A Ca_{Ba} center (next to 6 Au and 12 Pt) in Ba2Pt5Au5 [Pmmm] (1 of 4 replaced) was studied in DFT-r2SCAN, where its lattice constant a equals 4.502 Å, its lattice constant b equals 5.561 Å, its lattice constant c equals 9.730 Å, its mean distance from the doped site to its 18 nearest neighbours equals 3.411 Å and its change in volume per atom equals -1.512 %.
TiCoAl4 [Amm2] was studied in DFT-r2SCAN, where its lattice constant a equals 3.823 Å, its lattice constant b equals 3.926 Å and its lattice constant c equals 11.41 Å.
Cl substituting for F in K3H2F [I4/mmm] (1 in 9) was studied in DFT-r2SCAN, where its lattice constant a equals 3.933 Å, its lattice constant c equals 16.70 Å, its mean distance from the doped site to its 6 nearest neighbours equals 2.983 Å and its change in volume per atom equals 2.849 %.
Within DFT-r2SCAN, an I_{Se} center in TiSn3S6Se2 [C2] (1 of 4 replaced) is found to have a lattice constant a of 12.78 Å, a lattice constant b of 7.417 Å, a lattice constant c of 7.488 Å, a mean distance from the doped site to its 3 nearest neighbours of 3.025 Å and a change in volume per atom of 2.259 %.
Within DFT-r2SCAN, a C_{B} center (site 1 of 2) in Ga2AlB2As5 [Cm] (1 of 12 replaced) is found to have a lattice constant a of 19.71 Å, a lattice constant b of 3.763 Å, a lattice constant c of 5.267 Å, a mean distance from the doped site to its 4 nearest neighbours of 2.152 Å and a change in volume per atom of -0.072 %.
Co3Ga2Ge2 [Immm] was studied in DFT-PBEsol, where its lattice constant a equals 3.888 Å, its lattice constant b equals 4.026 Å and its lattice constant c equals 11.46 Å.
Within DFT-r2SCAN, a Ba_{Sr} center in LiSrBi [Pnma] (1 of 8 replaced) is found to have a lattice constant a of 8.255 Å, a lattice constant b of 4.937 Å, a lattice constant c of 8.688 Å, a mean distance from the doped site to its 16 nearest neighbours of 3.796 Å and a change in volume per atom of 1.607 %.
W substituting for Mo (next to 8 Ta) in Ta5Mo4 [P-3m1] (1 in 16) was studied in DFT-r2SCAN, where its lattice constant a equals 4.566 Å, its lattice constant c equals 8.377 Å, its mean distance from the doped site to its 8 nearest neighbours equals 2.781 Å and its change in volume per atom equals 0.079 %.
Within DFT-PBEsol, a Te_{Se} center (site 1 of 2) in a sheet of antimony selenide (Sb2Se3) (1 of 18 replaced) is found to have a lattice constant a of 4.146 Å, a lattice constant b of 12.92 Å, a height between the outermost atoms of 3.350 Å, a mean distance from the doped site to its 2 nearest neighbours of 2.825 Å and a change in area per atom of 0.609 %.
TaMoN2 [P2] was studied in DFT-r2SCAN, where its lattice constant a equals 2.862 Å, its lattice constant b equals 5.024 Å, its lattice constant c equals 2.903 Å, its density equals 12.13 g/cm³, its mean distance to the nearest neighbour equals 2.193 Å and its mean distance from N to its 6 nearest neighbours equals 2.203 Å.
Within DFT-r2SCAN, a Ga_{Pb} center in lead zirconate (PbZrO3) [Imma] (1 of 8 replaced) is found to have a lattice constant a of 5.803 Å, a lattice constant b of 8.240 Å, a lattice constant c of 5.916 Å, a mean distance from the doped site to its 5 nearest neighbours of 2.524 Å and a change in volume per atom of -0.062 %.
TiTaV2O6 [R3] was studied in DFT-r2SCAN, where its lattice constant a equals 5.130 Å and its lattice constant c equals 14.22 Å.
A P_{O} center (5-fold site) in KBa3Ru2O9 [P-3m1] (1 of 18 replaced) was studied in DFT-r2SCAN (remark: not the ground state), where its lattice constant a equals 5.892 Å, its lattice constant c equals 8.193 Å, its mean distance from the doped site to its nearest neighbour equals 2.121 Å and its change in volume per atom equals 5.559 %.
A Si_{C} center in alpha-yttrium dicarbide (1 of 16 replaced) was studied in DFT-r2SCAN, where its lattice constant a equals 3.680 Å, its lattice constant c equals 6.327 Å, its mean distance from the doped site to its nearest neighbour equals 1.727 Å and its change in volume per atom equals 2.537 %.
Within DFT-r2SCAN, CaNiAl [Pbcm] is found to have a lattice constant a of 5.608 Å, a lattice constant b of 7.554 Å, a lattice constant c of 5.394 Å, a density of 3.655 g/cm³, a mean distance to the nearest neighbour of 2.566 Å and a shortest distance between two atoms of 2.443 Å.
Within DFT-r2SCAN, an In_{Zn} center (site 4 of 6) in Zn6S3Se2Te [P3m1] (1 of 18 replaced) is found to have a lattice constant a of 3.988 Å, a lattice constant c of 19.64 Å, a mean distance from the doped site to its 4 nearest neighbours of 2.695 Å and a change in volume per atom of 2.326 %.
Within DFT-r2SCAN, a Si_{Al} center in TiMo6Al [Pm-3] (1 of 4 replaced) is found to have a lattice constant a of 4.982 Å, a mean distance from the doped site to its 12 nearest neighbours of 2.758 Å and a change in volume per atom of -0.423 %.
TiV3O8 [P1] was studied in DFT-r2SCAN, where its lattice constant a equals 3.696 Å, its lattice constant b equals 6.283 Å and its lattice constant c equals 6.443 Å.
Within DFT-r2SCAN, Chevrel phase CaMo6S8 is found to have a lattice constant a of 9.246 Å and a lattice constant c of 11.37 Å. In experiments on it, a = 9.19, c = 11.29 Å (rhombohedral, hexagonal axes).
Within r2SCAN+D3(BJ), a C_{S} center (site 4 of 4) in Ta2CuS4 [P3m1] (1 of 16 replaced) is found to have a lattice constant a of 3.339 Å, a lattice constant c of 12.56 Å, a mean distance from the doped site to its nearest neighbour of 1.922 Å and a change in volume per atom of -0.892 %.
BaPtMnGa [Cm] was studied in DFT-r2SCAN, where its lattice constant a equals 7.741 Å, its lattice constant b equals 4.469 Å, its lattice constant c equals 6.309 Å, its density equals 7.618 g/cm³, its mean distance to the nearest neighbour equals 2.740 Å and its mean distance from Pt to its 6 nearest neighbours equals 2.629 Å.
TaMnFeSn [F-43m] was studied in DFT-r2SCAN, where its lattice constant a equals 6.093 Å.
Within DFT-r2SCAN, Sc2ZrAlSi [P4/mmm] is found to have a lattice constant a of 4.912 Å, a lattice constant c of 4.977 Å, a density of 3.266 g/cm³, a mean distance to the nearest neighbour of 2.666 Å and a mean distance from Si to its 6 nearest neighbours of 2.467 Å.
TbPdIn [P-62m] was studied in DFT-PBEsol, where its lattice constant a equals 7.604 Å, its lattice constant c equals 3.816 Å, its density equals 9.912 g/cm³, its mean distance to the nearest neighbour equals 2.852 Å and its shortest distance between two atoms equals 2.745 Å. Experimentally, TbPdIn (P-62m) has a = 7.647, c = 3.843 Å (Fe2P type).
Within DFT-r2SCAN, FeRh2Pt [I-4m2] is found to have a lattice constant a of 3.819 Å, a lattice constant c of 7.629 Å, a density of 13.63 g/cm³, a mean distance to the nearest neighbour of 2.699 Å and a shortest distance between two atoms of 2.699 Å.
Within DFT-r2SCAN, a Li_{Cu} center (6-fold site) in Cu4GaP10 [R3m] (1 of 8 replaced) is found to have a lattice constant a of 7.104 Å, a lattice constant c of 17.61 Å, a mean distance from the doped site to its 6 nearest neighbours of 2.644 Å and a change in volume per atom of 1.654 %.
SrAu2SnSe4 [I222] was studied in DFT-PBEsol, where its lattice constant a equals 6.800 Å, its lattice constant b equals 7.898 Å, its lattice constant c equals 8.056 Å, its density equals 7.032 g/cm³, its mean distance to the nearest neighbour equals 2.564 Å and its shortest distance between two atoms equals 2.459 Å.
A Zn_{Ga} center in Cu2Ga2S3Te [C2] (1 of 8 replaced) was studied in DFT-r2SCAN, where its lattice constant a equals 12.19 Å, its lattice constant b equals 5.464 Å, its lattice constant c equals 5.496 Å, its mean distance from the doped site to its 4 nearest neighbours equals 2.403 Å and its change in volume per atom equals -0.148 %.
Within DFT-r2SCAN, a Ga_{Al} center in ZrIn2Al [I4/mmm] (1 of 9 replaced) is found to have a lattice constant a of 4.134 Å, a lattice constant c of 9.658 Å, a mean distance from the doped site to its 12 nearest neighbours of 3.093 Å and a change in volume per atom of 0.001 %.
Within DFT-r2SCAN, a S_{Te} center in Cd2HgSe2Te [P3m1] (1 of 4 replaced) is found to have a lattice constant a of 4.406 Å, a lattice constant c of 10.77 Å, a mean distance from the doped site to its 4 nearest neighbours of 2.584 Å and a change in volume per atom of -2.708 %.
Within DFT-r2SCAN, TaIr2Cu [I4/mmm] is found to have a lattice constant a of 4.011 Å and a lattice constant c of 7.185 Å.
A Nb_{Ge} center in chalcopyrite zinc germanium arsenide (1 of 10 replaced) was studied in DFT-HSE06, where its lattice constant a equals 5.698 Å, its lattice constant c equals 11.30 Å, its mean distance from the doped site to its 4 nearest neighbours equals 2.502 Å and its change in volume per atom equals 0.720 %.